Calculated properties

Compound; Space group; Theory; B/G; Longitudinal sound velocity [km s⁻¹]; v_t [km s⁻¹]; Debye velocity [km s⁻¹]; Θ_D [K]; Minimum phonon thermal conductivity [W m-1 K-1]
RbPO2F2; Pnma; DFT-r2SCAN; 2.19; 3.13; 1.67; 1.86; 216; 0.55